Simulation summary

PET-OMat-S (machine-learned potential) gives In2 N5 Sc3 (R-3m) a lowest Γ-point phonon frequency excluding acoustic modes (imaginary reported as negative) of 79.53 cm^-1. GGA-PBEsol predicts that vacancy-ordered double perovskite cesium tellurium chloride has a lowest Γ-point phonon frequency excluding acoustic modes (imaginary reported as negative) of 42.77 cm^-1, an average ε∞ of 3.414, a long-wavelength index of refraction (isotropic average) of 1.848 and a birefringence n∥ − n⊥ relative to the optic axis of 0.000. MACE-MPA-0 (machine-learned potential) gives K2 S6 Sb2 Ti1 (P-3) a lowest Γ-point phonon frequency excluding acoustic modes (imaginary reported as negative) of 55.02 cm^-1. SevenNet-l3i5 (machine-learned potential) gives Al1 P1 V6 (Pm-3) a lowest Γ-point phonon frequency excluding acoustic modes (imaginary reported as negative) of 157.6 cm^-1. PET-OMat-S (machine-learned potential) gives AuCu2Sn (Pmmn) a lowest Γ-point phonon frequency excluding acoustic modes (imaginary reported as negative) of 39.89 cm^-1. GFN1-xTB (tight binding) predicts that CuPt-ordered GaAlAs2 (R3m) has a lowest Γ-point phonon frequency excluding acoustic modes (imaginary reported as negative) of 44.21 cm^-1. SevenNet-l3i5 (machine-learned potential) predicts that Ag3 Ta1 Ti2 (P4/mmm) has a lowest Γ-point phonon frequency excluding acoustic modes (imaginary reported as negative) of 56.22 cm^-1. SevenNet-0 (machine-learned potential) predicts that Ag2 Nb1 O6 Ta1 (R3) has a lowest Γ-point phonon frequency excluding acoustic modes (imaginary reported as negative) of 49.14 cm^-1. PBE+D3(BJ) gives Mo1 S2 Se2 W1 (P-6m2) ((0001) plane strained biaxially by -1%) a lowest Γ-point phonon frequency excluding acoustic modes (imaginary reported as negative) of 30.76 cm^-1 and an average ε∞ of 13.04. PET-OMat-S+D3(BJ) (machine-learned potential) gives MgZnSe2 (P63mc) (+3.6% biaxial strain in the (0001) plane, other dimensions held) a lowest Γ-point phonon frequency excluding acoustic modes (imaginary reported as negative) of 36.34 cm^-1. GFN1-xTB (tight binding) predicts that wurtzite indium nitride (P63mc) (under biaxial strain of -3.6% in the (11-20) plane, other dimensions fixed) has a lowest Γ-point phonon frequency excluding acoustic modes (imaginary reported as negative) of 63.17 cm^-1. GGA-PBEsol predicts that Ga1 N8 Sc5 Y2 (P4/mmm) has a lowest Γ-point phonon frequency excluding acoustic modes (imaginary reported as negative) of -142.5 cm^-1. SevenNet-l3i5 (machine-learned potential) gives Nb1 O6 Pb2 Y1 (P4/mmm) a lowest Γ-point phonon frequency excluding acoustic modes (imaginary reported as negative) of -309.3 cm^-1. PET-MAD-S 1.6 (machine-learned potential) gives NiAs-type nickel antimonide (under biaxial strain of +2% in the (0001) plane, other dimensions fixed) a lowest Γ-point phonon frequency excluding acoustic modes (imaginary reported as negative) of 112.8 cm^-1. EAM (force field) predicts that Co3 Cu2 Ni3 (R-3m) has a lowest Γ-point phonon frequency excluding acoustic modes (imaginary reported as negative) of 94.43 cm^-1. PET-OMAD-S+D3(BJ) (machine-learned potential) gives cubic lead titanate a lowest Γ-point phonon frequency excluding acoustic modes (imaginary reported as negative) of -128.2 cm^-1.